Simulation summary

| Formula | Symmetry | Case | Functional | Remark | net magnetic moment μ [μ_B/atom] |
|---|---|---|---|---|---|
| tetragonal Ba2NbO6Ru | P4/mmm, no. 123 | P4/mmm order with 67% unlike pairs | HSE06 | doubtful: a missing or small moment may come from starting with too little spin, or none | 0.0 |
| orthorhombic Co14FePt | Amm2, no. 38 | - | r2SCAN | - | 1.8 |
| monoclinic Fe6Pd | C2/m, no. 12 | - | r2SCAN | - | 2.4 |
| V10FeCo | I4/mmm | on the lattice of Nb10FeCo | r2SCAN | doubtful | 0.5 |
| trigonal SSe9TiV4 | P3m1, no. 156 | - | PBEsol | - | 0.2 |
| orthorhombic CuMoO4 | Cmmm, no. 65 | - | PBEsol | - | 0.1 |
| orthorhombic Fe5MnPd2 | Pmmm, no. 47 | +1% biaxial strain in the (001) plane | r2SCAN | - | 2.4 |
| NdBiSbO4Br | I4/mmm | - | PBEsol | - | 0.4 |